| compound | space group | system | functional | remark | result |
|---|---|---|---|---|---|
| TlCdF2Cl | P4mm, no. 99 | substitutional bromine on the chlorine site, x_Br = 16.7% | GW (G0W0@r²SCAN) | - | computed maximum bandgap in the neighbourhood of the Fermi energy 4.559 eV; computed electronic gap between occupied and empty levels 4.559 eV |
| Pt5PdZn4(1 1 0) | P4/mmm, no. 123 | slab thickness = 7.9 Å | PET-OMat-S (machine-learned potential) | - | γ_surf 1.5 J/m² |
| CsMg4As3 | P4/mmm, no. 123 | neutral interstitial cesium, 32-atom simulation cell | LAK | - | computed maximum bandgap in the neighbourhood of the Fermi energy 1.883 eV; computed electronic gap between occupied and empty levels 0.000 eV |
| Ti2Al3 | - | (100)-oriented film, ~8 Å thick ({110} of the parent cubic lattice) | HISS | - | DOS within ~0.2 eV of EF 0.427 states/eV per atom |
| In7Te | Fm-3m | neutral N interstitial, 32-atom cell | r²SCAN | - | DOS within ~0.4 eV of EF 0.434 states/eV per atom |
| Cd4HgSeTe4 | Cm | - | PBEsol | - | volume 33 Å³/atom |
| BaMg3 | P6_3/mmc, no. 194 | - | HSE06 | - | computed band gap Eg 0.0 eV |
| MgCd2Se3 | P-3m1, no. 164 | - | N12-SX | - | computed smallest direct gap 1.576 eV |
| CuFeCoSnGe | Pmma, no. 51 | - | PBEsol | doubtful: the cell and its end members may not have kept one structure | mixing energy relative to CuFeCoGe2 and CuFeCoSn2 in the Pmma structure 20.64 meV atom⁻¹ |
| Hf2Pt2InSb(1 1 0) | I-42d, no. 122 | slab thickness = 8.9 Å | r²SCAN | - | electron work function 4.3 eV |
| Pt10NiPd | Cm, no. 8 | - | MACE-MPA-0 (machine-learned potential) | doubtful: the cells may differ in a second way, such as a distortion that only some of them made, so their differences needn't come from the stated change | mixing energy relative to Pt5Ni and Pt5Pd in the Amm2 structure 16.09 meV atom⁻¹ |
| Lu2S2Te | Immm | (010) surface, 5.2 Å film | HISS | - | computed smallest direct gap 3.676 eV |
| Pb3Sn2SeTe4 | I4/mmm | (110) surface, 12.6 Å film | optPBE-vdW | - | conduction band minimum below the vacuum level 3.8 eV |
| HfPd3Te7Se | P3m1, no. 156 | substitutional nickel on the palladium site (site 3 of 3), on 1 of 9 sublattice sites | r²SCAN | - | DOS within ~0.4 eV of EF 0.412 states/eV per atom |
| Co7Pd2Ni5 | P3m1, no. 156 | - | EAM (force field) | - | isotropic shear modulus μ (Hill approximation) 60.15 GPa; VRH Young's modulus 161.1 GPa; single-crystal elastic constant C11 257.6 GPa; single-crystal elastic constant C12 145.7 GPa; single-crystal elastic constant C13 104.2 GPa; single-crystal elastic constant C33 282.1 GPa |
| Cu2ZnSnSe3Te | Cm | Mg substituting for Zn, 1 in 4 | HSE06 | doubtful: it includes the strain energy of another functional's geometry | ΔE_sub -1.0 eV |